Computed values

When Sc2CuAg (P4/mmm, tetragonal) is calculated with DFT-HSE06 (remark: doubtful: it includes the strain energy of another functional's geometry), the formation energy from the elements is -0.29 eV/atom. When In2SeBr4 (I4/mmm, tetragonal) is calculated with rev-vdW-DF2, the minimum optical phonon frequency ω_min at the Γ point (imaginary modes negative) is 20.26 cm-1. We ran LAK on ScZnCoGa (F-43m, cubic) and found that its mean density of states in a window of roughly ±0.2 eV centred on E_F is 0.796 states/eV per atom and its mean carrier speed at the Fermi energy is 3.149 10⁵ m/s. We ran GAM on ZnN6 (P2_1/c, monoclinic) (under uniaxial strain of -1.5% in the [010] direction) and found that its calculated lowest direct bandgap is 3.988 eV. When Co2FeSi (Fm-3m, cubic) (+2.25% equibiaxial strain in (001), other strain components zero) is calculated with rSCAN, the calculated band-gap energy is 0.00 eV. We ran DFT-HSE06 on B2 TiCo (Pm-3m) (+6.75% shear strain between [001] and [110]) and found that its net spin moment is 0.46 μ_B/atom. We ran DFT (LDA) on Zr5W (C2/m, monoclinic) and found that its atomic volume is 20.3 Å^3/atom. We ran SevenNet-l3i5+D3(BJ) (machine-learned potential) on Cd6S2Te3Se (P1, triclinic) and found that its bulk modulus B_0 is 47 GPa. When paramontroseite vanadium dioxide ((010) in-plane biaxial strain of +2.4%) is calculated with DFT-HSE06, the net spin moment is 0.33 μ_B/atom. When Cs2K2TiTe4 (C222, orthorhombic) is calculated with DFT-r2SCAN, the D_calc is 2.955 g/cm^3, the mean nearest-neighbour distance is 3.077 angstrom, the length of lattice vector a is 7.934 angstrom, the unit cell dimension b is 15.39 angstrom, the unit-cell edge length c is 8.302 angstrom and the ⟨d⟩ from the K site to its 4 NNs is 3.383 angstrom. We ran DFT-r2SCAN on vanadium diselenide (P4_2/mnm, tetragonal) (remark: doubtful: it relaxed to a cell whose proportions differ from the given one's by over 8%) and found that its atomic volume is 21.5 Å^3/atom. When RbSnAs (P3m1) is calculated with DFT (LDA), the minimum optical phonon frequency ω_min at the Γ point (imaginary modes negative) is 73.86 cm-1. When Ag3PdAl3 (I4mm, tetragonal) is calculated with r2SCAN+D3(BJ), the formation energy from the elements is -0.25 eV/atom. We ran PET-OMAD-S (machine-learned potential) on Ba2SrZn (P4mm, tetragonal) (remark: without LO-TO splitting) and found that its highest-frequency Γ mode without LO–TO splitting is 104 cm-1. We ran HISS+SOC on PtCuAgSb (F-43m, cubic) and found that its atomic volume is 16.8 Å^3/atom. When Sn4P5N3 (R3, rhombohedral) is calculated with LAK (remark: doubtful: it includes the strain energy of another functional's geometry), the formation energy from the elements is 0.23 eV/atom.